## tetragonal SnCd₄Se₅ in I4/mmm, no. 139, uniaxial strain ε = -2% along [110]
GGA-PBEsol results
volume: 22.8 Å³ per atom

## Sr2Au in Cmce
r²SCAN results
volume: 42.5 Å³ per atom

## tetragonal Bi₄GaIn₃ in I-42m, no. 121
r2SCAN+D3(BJ)-ATM results
density of states within about 0.2 eV of the Fermi level: 0.049 states/eV per atom

## SiC in Imm2, at 4 GPa
GGA-PBEsol results
remark: doubtful: the gap is so narrow that the bands may be crossed or inverted
calculated smallest direct gap: 1.496 eV
observed: SiC (cubic, F-43m) at ambient pressure: smallest direct gap = 6.0 eV (300 K)